Calculated properties

formula, system, method, remark, thermodynamic threshold energy at 0 K [eV]
the gas-phase dissociative ionization e⁻ + TaHCl4 → TaHCl3⁺ + Cl + 2 e⁻, -, ωB97M-V//ωB97X-D3(BJ), not checked against measurements, 11.31
gas-phase dissociative ionization e⁻ + Si(vinyl)Cl3 → Si(vinyl)Cl2 + Cl⁺ + 2 e⁻, -, r2SCAN-D4//ωB97X-D3(BJ), not checked against measurements, 17.63
reaction SnCl(OH)3(g) + e⁻ → Sn(OH)3⁻(g) + Cl(g), -, PBE0-D3(BJ)//ωB97X-D3(BJ), not checked against measurements, 0.80
formation of the SiH⁺/CF3⁻ ion pair in electron collisions with free SiH(CF3) molecules, -, ωB97M-V//ωB97X-D3(BJ), not checked against measurements, 9.03
the gas-phase dissociative ionization e⁻ + CoCl2(NH2) → CoCl(NH2)⁺ + Cl + 2 e⁻, -, r2SCAN-D4//ωB97X-D3(BJ), not checked against measurements; a ground state's spin is unsure, 11.78
dissociative attachment process e + RuF3Cl → F⁻ + RuF2Cl in the gas phase, -, r2SCAN-D4//ωB97X-D3(BJ), not checked against measurements; a ground state's spin is unsure, 0.36
the gas-phase dissociative electron attachment e⁻ + In(SH)2 → In(SH)⁻ + SH, -, r2SCAN-D4//ωB97X-D3(BJ), not checked against measurements, 0.96
gas-phase ion-pair formation e⁻ + Nb(O)Me2 → Nb(O)Me⁺ + CH3⁻ + e⁻, -, ωB97M-V//ωB97X-D3(BJ), not checked against measurements, 10.18
"dissociative electron ionisation of isolated AsCl2(SH) (products: AsCl2, SH⁺, 2 e⁻)", -, CCSD(T)//ωB97X-D3(BJ), not checked against measurements, 12.81
gas-phase ion-pair formation e⁻ + CdMe2 → CdMe⁺ + CH3⁻ + e⁻, -, CCSD(T)//ωB97X-D3(BJ), not checked against measurements, 9.67
gas-phase dissociative ionization e⁻ + Rh(Me-amd)(CO) → Rh(Me-amd) + CO⁺ + 2 e⁻, "Me-amd: N,N'-dimethylacetamidinato", r2SCAN-D4//ωB97X-D3(BJ), not checked against measurements; a ground state's spin is unsure, 16.69
reaction ClO3(g) + e⁻ → ClO2⁺(g) + O⁻(g) + e⁻, -, CCSD(T)//ωB97X-D3(BJ), not checked against measurements, 10.45
the gas-phase dissociative electron attachment e⁻ + AsH(iPr) → As(iPr)⁻ + H, -, r2SCAN-D4//ωB97X-D3(BJ), not checked against measurements, 2.06
gas-phase electron-impact dissociative ionization e + GaHCl → GaH⁺ + Cl + 2e, -, ωB97M-V//ωB97X-D3(BJ), not checked against measurements, 11.32
reaction RuClBr(g) + e⁻ → RuCl⁻(g) + Br(g), -, r2SCAN-D4//ωB97X-D3(BJ), not checked against measurements, 2.18
the gas-phase dissociative electron attachment e⁻ + ZrCl(OH) → Zr(OH)⁻ + Cl, -, PBE0-D3(BJ)//ωB97X-D3(BJ), not checked against measurements; a ground state's spin is unsure, 4.73
gas-phase dissociative electron attachment e⁻ + SiPhF2 → SiF2⁻ + Ph, -, ωB97M-V//ωB97X-D3(BJ), not checked against measurements, 1.82
the gas-phase dissociative ionization e⁻ + InHCl → InH⁺ + Cl + 2 e⁻, -, ωB97M-V//ωB97X-D3(BJ), not checked against measurements, 10.74
reaction SiFBrI(g) + e⁻ → SiFBr⁺(g) + I⁻(g) + e⁻, -, CCSD(T)//ωB97X-D3(BJ), not checked against measurements, 8.16
gas-phase dissociative ionization e⁻ + BH3(PMe3) → BH2(PMe3)⁺ + H + 2 e⁻, -, B2GP-PLYP-D3(BJ)//ωB97X-D3(BJ), not checked against measurements, 9.58
reaction SbOBr2(g) + e⁻ → SbBr2⁻(g) + O(g), -, CCSD(T)//ωB97X-D3(BJ), not checked against measurements; a ground state's spin is unsure, 0.92
In(CF3)2⁺ + CF3 + 2e⁻ channel in electron ionization of gas-phase In(CF3)3, -, PBE0-D3(BJ)//ωB97X-D3(BJ), not checked against measurements, 9.81
gas-phase EI fragmentation pathway NiI2 + e⁻ → NiI + I⁺ + 2e⁻, -, PBE0-D3(BJ)//ωB97X-D3(BJ), "not checked against measurements; includes a large, rough spin-orbit shift", 12.91
gas-phase ion-pair dissociation e⁻ + SnF3I → SnF3⁻ + I⁺ + e⁻, -, PBE0-D3(BJ)//ωB97X-D3(BJ), not checked against measurements, 8.80
the gas-phase dissociative ionization e⁻ + HfOF → HfF + O⁺ + 2 e⁻, -, CCSD(T)//ωB97X-D3(BJ), not checked against measurements, 20.71
dissociative attachment process e + VO2Br → Br⁻ + VO2 in the gas phase, -, r2SCAN-D4//ωB97X-D3(BJ), not checked against measurements, 0.54
gas-phase EI fragmentation pathway IrF2Cl + e⁻ → IrFCl + F⁺ + 2e⁻, -, r2SCAN-D4//ωB97X-D3(BJ), not checked against measurements, 21.07
gas-phase dissociative electron attachment e⁻ + WF6(NMe3) → WF5(NMe3) + F⁻, -, B2GP-PLYP-D3(BJ)//ωB97X-D3(BJ), not checked against measurements, 0.39
electron-induced ion-pair dissociation of gaseous Ru(CO)2(N2) into N2⁺ and Ru(CO)2⁻, -, ωB97M-V//ωB97X-D3(BJ), "not checked against measurements; unsure, as CCSD(T) disagrees", 15.55
the gas-phase dissociative ionization e⁻ + ZnHBr → ZnBr⁺ + H + 2 e⁻, -, B2GP-PLYP-D3(BJ)//ωB97X-D3(BJ), not checked against measurements, 11.89
gas-phase dissociative electron attachment e⁻ + InCl3(NCMe) → InCl2(NCMe)⁻ (as loosely held pieces) + Cl, NCMe: acetonitrile, ωB97M-V//ωB97X-D3(BJ), not checked against measurements, 0.78
HfF⁺ + NH2 + 2e⁻ channel in electron ionization of gas-phase HfF(NH2), -, PBE0-D3(BJ)//ωB97X-D3(BJ), not checked against measurements; the spin-orbit correction may lower a closed shell slightly too much, 11.44